{"compound": "AlAu₂Ti", "space_group": "P4/mmm", "method": "LDA (VWN)", "DOS near E_F (about ±0.2 eV) [states/eV per atom]": 0.899, "⟨v_F⟩ [10⁵ m/s]": 3.977, "maximum local spin moment [μB]": 0.000}
{"compound": "Ag₃Ta₂", "space_group": "I4/mmm", "method": "DFT (LDA)", "calculated energy gap [eV]": 0.0}